DFT results

When As1 K1 O1 Sr2 in No. 123 is calculated with DFT-PBEsol, the second-order elastic constant C13 is 11.53 GPa, the second-order elastic constant C33 is 112.8 GPa, the second-order elastic constant C44 is 23.63 GPa, the VRH Poisson's ratio is 0.213, the longitudinal sound speed in the polycrystalline material is 4.751 km/s and the isotropic aggregate VS is 2.868 km/s. When Al5 As2 P3 in No. 160 is calculated with DFT-PBEsol, the second-order elastic constant C13 is 43.08 GPa, the second-order elastic constant C33 is 155.9 GPa, the second-order elastic constant C44 is 37.88 GPa, the VRH Poisson's ratio is 0.273, the hardness (Vickers, empirical estimate) is 6.516 GPa and the longitudinal sound speed in the polycrystalline material is 6.872 km/s. We ran DFT (LDA) on the silver copper aluminum sulfide AgCuAl2S4 in No. 121 and found that its second-order elastic constant C13 is 77.85 GPa, its second-order elastic constant C33 is 113.4 GPa, its second-order elastic constant C44 is 37.28 GPa, its VRH Poisson's ratio is 0.358, its longitudinal sound speed in the polycrystalline material is 5.758 km/s and its isotropic aggregate VS is 2.705 km/s. We ran DFT-PBEsol on the manganese aluminum germanide Mn4Al3Ge in No. 123 and found that its second-order elastic constant C13 is 151.7 GPa, its second-order elastic constant C33 is 186.3 GPa, its second-order elastic constant C44 is 121.0 GPa, its largest local magnetic moment (spin contribution) is 1.876 Bohr magnetons, its VRH Poisson's ratio is 0.323 and its longitudinal sound speed in the polycrystalline material is 6.462 km/s. When the cesium cadmium hydride Cs2CdH4 in No. 139 is calculated with DFT-PBEsol, the second-order elastic constant C13 is 7.82 GPa, the second-order elastic constant C33 is 26.46 GPa, the second-order elastic constant C44 is 5.68 GPa, the VRH Poisson's ratio is 0.242, the longitudinal sound speed in the polycrystalline material is 2.570 km/s and the isotropic aggregate VS is 1.498 km/s. We ran DFT-PBEsol on the calcium gadolinium oxide Ca2GdO3 in No. 164 (remark: not the ground state) and found that its second-order elastic constant C13 is 78.85 GPa, its second-order elastic constant C33 is 229.4 GPa, its second-order elastic constant C44 is 92.40 GPa, its largest local magnetic moment (spin contribution) is 6.745 Bohr magnetons, its VRH Poisson's ratio is 0.228 and its longitudinal sound speed in the polycrystalline material is 6.431 km/s. We ran DFT-PBEsol on VCrW intermetallic in No. 107 and found that its second-order elastic constant C13 is 169.9 GPa, its second-order elastic constant C33 is 463.2 GPa, its second-order elastic constant C44 is 90.89 GPa, its VRH Poisson's ratio is 0.316, its longitudinal sound speed in the polycrystalline material is 5.891 km/s and its isotropic aggregate VS is 3.054 km/s. We ran DFT-PBEsol on Ag1 As1 Ca1 O4 in No. 82 and found that its second-order elastic constant C13 is 49.07 GPa, its second-order elastic constant C33 is 47.09 GPa, its second-order elastic constant C44 is 6.31 GPa, its VRH Poisson's ratio is 0.443, its longitudinal sound speed in the polycrystalline material is 3.906 km/s and its isotropic aggregate VS is 1.252 km/s. We ran DFT (r2SCAN) on MnNi4 intermetallic in No. 87 and found that its second-order elastic constant C13 is 154.9 GPa, its second-order elastic constant C33 is 255.5 GPa, its second-order elastic constant C44 is 134.3 GPa, its largest local magnetic moment (spin contribution) is 3.647 Bohr magnetons, its VRH Poisson's ratio is 0.292 and its longitudinal sound speed in the polycrystalline material is 5.966 km/s. Experimentally, Ni0.8Mn0.2 (alloy) has an ordered moment of 0.98 μB (for Mn, 96 K, in 20 kOe field, neutron diffuse scattering). We ran DFT (LDA) on Rb4 S1 Se3 in No. 156 and found that its second-order elastic constant C13 is 11.15 GPa, its second-order elastic constant C33 is 16.88 GPa, its second-order elastic constant C44 is 11.98 GPa, its VRH Poisson's ratio is 0.285, its longitudinal sound speed in the polycrystalline material is 2.823 km/s and its isotropic aggregate VS is 1.549 km/s. When TaCu in P-6m2 is calculated with DFT-PBEsol, the second-order elastic constant C13 is 95.27 GPa, the second-order elastic constant C33 is 312.3 GPa, the second-order elastic constant C44 is 57.48 GPa, the isotropically averaged Drude plasma energy is 5.383 eV, the ħω_p,ab is 5.471 eV and the unscreened plasma frequency along c is 5.202 eV. When the magnesium cadmium zinc selenide MgCdZn3Se5 in No. 160 is calculated with DFT-PBEsol, the second-order elastic constant C13 is 37.54 GPa, the second-order elastic constant C33 is 104.6 GPa, the second-order elastic constant C44 is 17.46 GPa, the VRH Poisson's ratio is 0.335, the longitudinal sound speed in the polycrystalline material is 4.141 km/s and the isotropic aggregate VS is 2.062 km/s. When YGa2AlN4 in I-4 is calculated with DFT-PBEsol, the second-order elastic constant C13 is 144.1 GPa, the second-order elastic constant C33 is 187.5 GPa, the second-order elastic constant C44 is 86.90 GPa, the VRH Poisson's ratio is 0.341, the longitudinal sound speed in the polycrystalline material is 6.845 km/s and the isotropic aggregate VS is 3.360 km/s. When Be1 H1 P1 Sr1 in No. 156 is calculated with DFT-PBEsol, the second-order elastic constant C13 is 32.41 GPa, the second-order elastic constant C33 is 105.4 GPa, the second-order elastic constant C44 is 61.54 GPa, the VRH Poisson's ratio is 0.177, the longitudinal sound speed in the polycrystalline material is 6.342 km/s and the isotropic aggregate VS is 3.973 km/s. We ran DFT-PBEsol on Co1 Ir3 Sb4 Se4 in No. 146 and found that its second-order elastic constant C13 is 89.78 GPa, its second-order elastic constant C33 is 240.9 GPa, its second-order elastic constant C44 is 96.62 GPa, its VRH Poisson's ratio is 0.247, its longitudinal sound speed in the polycrystalline material is 4.955 km/s and its isotropic aggregate VS is 2.872 km/s. We ran DFT (LDA) on Li4 S1 Se1 in No. 123 and found that its second-order elastic constant C13 is 22.69 GPa, its second-order elastic constant C33 is 82.21 GPa, its second-order elastic constant C44 is 33.13 GPa, its VRH Poisson's ratio is 0.201, its longitudinal sound speed in the polycrystalline material is 5.893 km/s and its isotropic aggregate VS is 3.607 km/s. We ran DFT-PBEsol on PtCuAl2 intermetallic in No. 139 and found that its second-order elastic constant C13 is 167.6 GPa, its second-order elastic constant C33 is 171.9 GPa, its second-order elastic constant C44 is 97.26 GPa, its isotropically averaged Drude plasma energy is 7.289 eV, its ħω_p,ab is 7.246 eV and its unscreened plasma frequency along c is 7.375 eV. When ZrNb2W intermetallic in No. 123 is calculated with DFT-PBEsol, the second-order elastic constant C13 is 122.7 GPa, the second-order elastic constant C33 is 212.1 GPa, the second-order elastic constant C44 is 27.00 GPa, the isotropically averaged Drude plasma energy is 6.416 eV, the ħω_p,ab is 6.869 eV and the unscreened plasma frequency along c is 5.395 eV. We ran DFT-PBEsol on LiYTe2 in P-3m1 and found that its second-order elastic constant C13 is 14.56 GPa, its second-order elastic constant C33 is 63.44 GPa, its second-order elastic constant C44 is 24.14 GPa, its VRH Poisson's ratio is 0.214, its longitudinal sound speed in the polycrystalline material is 3.574 km/s and its isotropic aggregate VS is 2.156 km/s. When the strontium calcium phosphide SrCa2P2 in No. 164 is calculated with DFT-PBEsol, the second-order elastic constant C13 is 31.48 GPa, the second-order elastic constant C33 is 49.02 GPa, the second-order elastic constant C44 is 35.76 GPa, the VRH Poisson's ratio is 0.269, the longitudinal sound speed in the polycrystalline material is 5.231 km/s and the isotropic aggregate VS is 2.941 km/s. We ran DFT-PBEsol on FeCuN in P4/nmm and found that its second-order elastic constant C13 is 137.1 GPa, its second-order elastic constant C33 is 258.1 GPa, its second-order elastic constant C44 is 32.98 GPa, its largest local magnetic moment (spin contribution) is 1.757 Bohr magnetons, its VRH Poisson's ratio is 0.366 and its longitudinal sound speed in the polycrystalline material is 6.134 km/s. When N1 Sb1 Ti2 in No. 160 is calculated with DFT-PBEsol, the second-order elastic constant C13 is 99.72 GPa, the second-order elastic constant C33 is 257.5 GPa, the second-order elastic constant C44 is 97.30 GPa, the isotropically averaged Drude plasma energy is 4.941 eV, the ħω_p,ab is 5.244 eV and the unscreened plasma frequency along c is 4.272 eV. When Pt2AgGa in P4/mmm is calculated with DFT (r2SCAN), the second-order elastic constant C13 is 148.2 GPa, the second-order elastic constant C33 is 222.5 GPa, the second-order elastic constant C44 is 60.65 GPa, the VRH Poisson's ratio is 0.360, the longitudinal sound speed in the polycrystalline material is 4.045 km/s and the isotropic aggregate VS is 1.893 km/s. When C6 Si5 V1 in No. 156 is calculated with DFT-PBEsol, the second-order elastic constant C13 is 77.44 GPa, the second-order elastic constant C33 is 481.5 GPa, the second-order elastic constant C44 is 101.3 GPa, the largest local magnetic moment (spin contribution) is 0.439 Bohr magnetons, the VRH Poisson's ratio is 0.229 and the longitudinal sound speed in the polycrystalline material is 10.84 km/s.